Simulation summary

orthorhombic ordered Cd₀.₅Hg₀.₅S (100) surface [Pca2₁, no. 29], thickness t = 3.6 Å by DFT (PBEsol) → electron affinity 4.1 eV
rhombohedral YInSSe₂ [R3m, no. 160], 2D sheet, layer number N = 1 by PBE+D3(BJ) (remark: doubtful) → electron affinity 5.3 eV
orthorhombic Pb₃Sn₂Se₂Te₃ (010) surface [Imm2, no. 44], thickness t = 6.3 Å by DFT (PBEsol) → electron affinity 3.3 eV
monoclinic ordered CdS₀.₇₅Se₀.₂₅ (010) surface [Cm, no. 8], thickness t = 6.4 Å by DFT-LDA → electron affinity 4.5 eV
trigonal ordered In₀.₅Al₀.₅Se₀.₅Te₀.₅ [P3m1, no. 156], 2D sheet, number of layers: 3 by rev-vdW-DF2 (remark: doubtful) → electron affinity 5.1 eV
trigonal ordered LiCl₀.₅Br₀.₅ (11-20) surface [P3m1, no. 156], thickness t = 12.0 Å by DFT (PBEsol) → electron affinity 2.0 eV
trigonal Al₂GaP₂As (11-20) surface [P3m1, no. 156], thickness t = 5.9 Å by DFT (PBEsol) → electron affinity 5.2 eV
cubic GeTe [Fm-3m], (100) surface, 18.0 Å film by PBE+rVV10L → electron affinity 3.8 eV; vs expt.: GeTe (R3m): electron affinity = 4.2 eV (2e+20 carriers per cm³, from Al-Al2O3-GeTe junction, tunnelling)
In4AlAs2Sb3 [Cm], (010) surface, 6.7 Å film by PBE+D3(BJ) → electron affinity 4.4 eV
Li2ClI [R-3m], (11-20) surface, 10.0 Å film by RPBE → electron affinity 1.8 eV
LiBO2 [I-42d], (110) surface, 4.5 Å film by PW91 → electron affinity 1.2 eV
monoclinic LaCN₂Cl (010) surface [P2₁/m, no. 11], thickness t = 4.0 Å by DFT (PBEsol) → electron affinity 2.8 eV
wurtzite beryllium telluride (11-20) surface [P6₃mc, no. 186], thickness t = 12.0 Å by HSE06 hybrid DFT → electron affinity 2.8 eV
InSbSTe2 [R3m], sheet, 2 layers by r²SCAN+D3(BJ) (remark: doubtful) → electron affinity 4.9 eV
In2TeSe [R3m], sheet, 1 layer by PBE+D3(BJ) (remark: doubtful) → electron affinity 4.2 eV
Li2TaNbO6 [Amm2], (010) surface, 13.1 Å film by DFT (PBE) → electron affinity 4.4 eV
monoclinic ordered Mg₀.₂₅Cd₀.₂₅Zn₀.₅O (010) surface [Cm, no. 8], thickness t = 8.4 Å by DFT (PBE) → electron affinity 4.5 eV
trigonal germanium disulfide (10-10) surface [P3₂21, no. 154], thickness t = 11.5 Å by DFT-LDA → electron affinity 4.5 eV
ordered BiSbSe₀.₅Te₂.₅, 2D sheet by DFT-LDA → electron affinity 4.6 eV
wurtzite CdTe [P63mc], (10-10) surface, 16.2 Å film by PBEsol+D3(BJ) → electron affinity 4.3 eV; vs expt.: CdTe (zinc blende, F-43m): electron affinity = 4.28 eV (300 K)
orthorhombic MgSiN2 [Pna21], (010) surface, 13.0 Å film by optB88-vdW → electron affinity 2.5 eV
trigonal lithium niobate (11-20) surface, thickness t = 5.1 Å by DFT (PBE) → electron affinity 2.8 eV; vs expt.: LiNbO3 (R3c): electron affinity = 1.5 eV
monoclinic WTiO₄ (001) surface [P2/c, no. 13], thickness t = 9.8 Å by DFT (PBE) → electron affinity 4.8 eV
SnGe4Se2Te3 [Cm], (010) surface, 8.2 Å film by DFT-LDA → electron affinity 4.3 eV
hexagonal ordered Na₀.₇₅Li₀.₂₅S (11-20) surface [P-6m2, no. 187], thickness t = 8.6 Å by HSE06@PBE → electron affinity 2.4 eV
monoclinic ordered MoTe₁.₅S₀.₅ [Cm, no. 8], 2D sheet, number of layers: 2 by vdW-DF-C09 (remark: doubtful) → electron affinity 4.7 eV
zinc-blende BeS [F-43m], (110) surface, 5.2 Å film by DFT (PBE) → electron affinity 4.3 eV
rhombohedral GeBiSbTe₄ [R3m, no. 160], 2D sheet, layer number N = 1 by r2SCAN meta-GGA (remark: doubtful) → electron affinity 4.2 eV
CsNiCl3-type cesium cadmium bromide (10-10) surface, thickness t = 13.2 Å by revTPSS → electron affinity 2.5 eV
rhombohedral ordered Ga₀.₂₅Al₀.₇₅P₀.₂₅As₀.₇₅ (11-20) surface [R3m, no. 160], thickness t = 8.0 Å by DFT (PBE) → electron affinity 4.2 eV
monoclinic BiSbTe₃ [P2/m, no. 10], 2D sheet, number of layers: 2 by HSE06 hybrid DFT → electron affinity 4.3 eV
rhombohedral ordered Ge₀.₂₅Si₀.₇₅ (11-20) surface [R3m, no. 160], film thickness: 3.9 Å, termination: H by HSE06@PBE → electron affinity 2.6 eV